palladium, (001) surface slab, about 14 Å thick by revPBE → density of states within about 0.2 eV of the Fermi energy 2.253 states/eV per atom
MnP-type vanadium monoarsenide(001) slab, 9.4 Å film by DFT-PBEsol → density of states within about 0.2 eV of the Fermi energy 0.972 states/eV per atom
TiNbSi4 in Amm2, (010) surface, 5.3 Å film by DFT-PBEsol → density of states within about 0.2 eV of the Fermi energy 0.657 states/eV per atom
TiPtSi$_{2}$ in Pmc2$_{1}$ by DFT-r2SCAN → density of states within about 0.2 eV of the Fermi energy 0.387 states/eV per atom
Zr$_{2}$N in P4$_{2}$/mnm by WC → density of states within about 0.2 eV of the Fermi energy 0.520 states/eV per atom
Sn3C2Ge in P3m1 by DFT-PBEsol → density of states within about 0.2 eV of the Fermi energy 0.245 states/eV per atom
NbMoS4 in Cm by optB88-vdW → density of states within about 0.2 eV of the Fermi energy 0.503 states/eV per atom
anatase IrO2 in I41/amd, (110) surface, 6.8 Å film by DFT-PBEsol → density of states within about 0.2 eV of the Fermi energy 0.729 states/eV per atom
Y$_{2}$BiO$_{2}$(100) slab in I4/mmm, 7.8 Å film by DFT (LDA) → density of states within about 0.2 eV of the Fermi energy 0.217 states/eV per atom
ordered Cs$_{0.5}$Rb$_{0.5}$(010) slab in P2$_{1}$/m, 21.0 Å film by DFT-PBEsol (remark: doubtful: the k-mesh, or the interpolation on it, may be too coarse) → density of states within about 0.2 eV of the Fermi energy 0.999 states/eV per atom
LiRuGa2, (110) film, about 11 Å thick, with In for the outermost Ga by DFT-PBE → density of states within about 0.2 eV of the Fermi energy 0.525 states/eV per atom
SnPbGe$_{2}$ in P3m1 by PBE+D3 → density of states within about 0.2 eV of the Fermi energy 0.099 states/eV per atom
RuNbO4 in Cmmm, (100) surface, 9.7 Å film by DFT-PBE → density of states within about 0.2 eV of the Fermi energy 0.802 states/eV per atom
L21 Ni$_{2}$MgSn(110) slab, 8.6 Å film by DFT-r2SCAN → density of states within about 0.2 eV of the Fermi energy 0.532 states/eV per atom
LiCoAs(001) slab in P4/nmm, 18.2 Å film by DFT (LDA) → density of states within about 0.2 eV of the Fermi energy 0.761 states/eV per atom
elemental tantalum(001) slab in Pm$\bar{3}$n, 8.5 Å film by PBE+rVV10L → density of states within about 0.2 eV of the Fermi energy 1.461 states/eV per atom
MgIn(110) slab in P4/mmm, 13.7 Å film by DFT-PBEsol → density of states within about 0.2 eV of the Fermi energy 0.436 states/eV per atom
Pt2Pd3, (100) film, about 8 Å thick ({211} on the underlying cubic axes), with Ru for the outermost Pd by WC → density of states within about 0.2 eV of the Fermi energy 1.583 states/eV per atom, spin polarization ratio near the Fermi energy -9.36 %, largest atomic spin magnetic moment 1.050 μB
palladium monosilicide in P4/nmm by DFT (LDA) → density of states within about 0.2 eV of the Fermi energy 0.248 states/eV per atom, mean Fermi speed 7.121 10⁵ m/s
Sc$_{3}$CoC$_{4}$(100) slab in Immm, 5.1 Å film by DFT-r2SCAN → density of states within about 0.2 eV of the Fermi energy 0.807 states/eV per atom
NiSi2 in Fm-3m, (111) surface, 15.6 Å film by DFT (LDA) → density of states within about 0.2 eV of the Fermi energy 0.327 states/eV per atom
titanium diantimonide, (101) surface slab, about 11 Å thick by DFT-PBEsol → density of states within about 0.2 eV of the Fermi energy 0.629 states/eV per atom
Ti$_{2}$Mo$_{3}$, (100) surface slab, about 13 Å thick ({211} on the underlying cubic axes) by DFT-PBE → density of states within about 0.2 eV of the Fermi energy 1.171 states/eV per atom
iron rhodium, (110) surface slab, about 11 Å thick by DFT-PBEsol → density of states within about 0.2 eV of the Fermi energy 0.866 states/eV per atom, spin polarization ratio near the Fermi energy -64.04 %, largest atomic spin magnetic moment 3.244 μB
HfNiSi$_{2}$(100) slab in Pmn2$_{1}$, 3.9 Å film by DFT-PBEsol → density of states within about 0.2 eV of the Fermi energy 0.438 states/eV per atom
NbWMo, (010) surface slab, about 9 Å thick (on the ordered crystal's own axes), with Ta for the outermost Mo by DFT-PBEsol → density of states within about 0.2 eV of the Fermi energy 0.859 states/eV per atom
L12 Ni$_{3}$Pd(111) slab in Pm$\bar{3}$m, 6.3 Å film by DFT-r2SCAN → density of states within about 0.2 eV of the Fermi energy 0.925 states/eV per atom, spin polarization ratio near the Fermi energy -77.10 %, largest atomic spin magnetic moment 1.022 μB
delta-AuSn in P6$_{3}$/mmc by DFT (LDA) → density of states within about 0.2 eV of the Fermi energy 0.314 states/eV per atom, mean Fermi speed 11.46 10⁵ m/s
Zr$_{4}$TaC$_{5}$(110) slab in I4/mmm, 4.6 Å film by DFT-PBEsol → density of states within about 0.2 eV of the Fermi energy 0.265 states/eV per atom
Ni3Sn in Pmmn, (100) surface, 10.5 Å film by DFT-r2SCAN (remark: doubtful) → density of states within about 0.2 eV of the Fermi energy 0.901 states/eV per atom
SrCu$_{2}$Ge$_{2}$(100) slab in I4/mmm, 6.3 Å film by DFT-PBEsol (remark: doubtful) → density of states within about 0.2 eV of the Fermi energy 0.527 states/eV per atom
fluorite-type lutetium dihydride in Fm$\bar{3}$m by DFT-PBE → density of states within about 0.2 eV of the Fermi energy 0.196 states/eV per atom, mean Fermi speed 7.150 10⁵ m/s